First-principles data

AgGaTe2 (silver gallium ditelluride) (P-4m2); DFT (r2SCAN); lattice parameter a: 4.332 Å; lattice parameter c: 6.548 Å
Al3N2P (Cm), point defect Vac_N^× (site 4 of 4), 36 atoms per supercell, pure elements as reference; SOGGA; E_form: 3.99 eV